Simulation summary

When dimethylbis(methylcyclopentadienyl)hafnium adsorbed on amorphous Si3N4 with 4.3 NH2 and 4.3 NH per 100 Å² of surface (2.33 nm² cell) is calculated with rev-vdW-DF2//r2SCAN+rVV10 (remark: not checked against measurements; one patch of a glass that a learned potential made; the slab has a lower form), the adsorption energy for molecular (undissociated) adsorption, negative if favorable is -0.75 eV.
When the dissociation step Mo(HCl)NCl2(ad) → MoNCl2(ad) + HCl(ad) on β-Mo2N(001) with mixed Mo/N termination is calculated with harmonic transition-state theory on RPBE//rev-vdW-DF2, the log₁₀(k_−1/s⁻¹), reverse step, per site with θ = 1 for each reacting adsorbate, T = 300 °C is 10.5.
When the hydrolytic cleavage of the Si–O bond in aqueous SiF3-OH (3 further explicit waters, in pure water, associative path) is calculated with ωB97M-V/SMD//B3LYP-D4 (remark: this method missed its lab check), the gas-phase electronic energy term in the Gibbs free energy barrier ΔG‡ at 25 °C is -21.8 kJ/mol, the ΔΔG‡_solv (continuum model, 25 °C) is -8.5 kJ/mol, the zero-point vibrational energy (ZPVE) contribution to the Gibbs energy of activation at 25 °C is 8.0 kJ/mol, the thermal enthalpy contribution to ΔG‡ at 25 °C is -0.9 kJ/mol and the entropic contribution (−TΔS‡) to the Gibbs free energy of activation at 25 °C is 43.7 kJ/mol.
When the reaction Ti(CH3CH(CH3)O)3* → Ti(CH3CH(CH3)O)2* + CH3CH(CH3)O* on N/Ti-terminated TiN(100) is calculated with harmonic transition-state theory on RPBE//rev-vdW-DF2, the log10 of the forward rate constant in s⁻¹ at 200 °C is -8.8, the log10 of the forward rate constant in s⁻¹ at 300 °C is -5.3, the log10 of the forward rate constant in s⁻¹ at 400 °C is -2.8 and the log₁₀(k_−1/s⁻¹), reverse step, per site with θ = 1 for each reacting adsorbate, T = 300 °C is 2.4.
When the Al_Ta defect in WC-type TaN is calculated with RPBE (remark: not checked against measurements), the trace of the relaxation volume tensor is -1.7 Å³, the rate of change of formation energy with (001) in-plane biaxial tensile strain is 70 meV/% and the strain derivative of the defect formation energy under uniaxial tension along [100] is 25 meV/%.
When the hydrogen–bismuth neutral-atom pair in isolation (lowest electronic state found, relative to the separate atoms) is calculated with scalar-relativistic ωB97M-V (remark: not checked against measurements), the interatomic potential at 0.3 Å is 568.4 eV, the interatomic potential at 0.35 Å is 395.1 eV, the interatomic potential at 0.4 Å is 281.4 eV and the interatomic potential at 0.45 Å is 204.5 eV.
We ran r2SCAN+rVV10 on t-phase Hf0.5Zr0.5O2 (space group P42/nmc) with 9.38 cation% Al and 9.38 cation% P (stress-free, one quasi-random Hf13Zr13Al3P3O64 cell) (remark: the tetragonal cell is distorted, and is tetragonal only on average) and found that its mean Bader net atomic charge on aluminum is 2.60 e, its mean Bader net atomic charge on hafnium is 2.73 e, its mean Bader net atomic charge on zirconium is 2.69 e, its mean Bader net atomic charge on phosphorus is 3.88 e and its mean Bader net atomic charge on oxygen is -1.41 e.
When one CO2 molecule in borophosphosilicate glass with three B and two P to 14 Si (modelled as Si28B6P4O75) (at one cell's bottleneck, in a ring of 8 Si, 1 B, 2 P and 11 O atoms, centred 1.85 Å from the nearest atom of the undisturbed glass, closest contact C to O 2.52 Å, at the transition state) is calculated with r2SCAN+rVV10 (remark: the glass is a bond-switching model), the total Bader charge of the molecule is -0.03 e, the largest bond distance within the molecule is 1.168 Å, the largest atomic displacement u_max (glass atoms only) is 0.69 Å and the glass strain energy is 0.32 eV.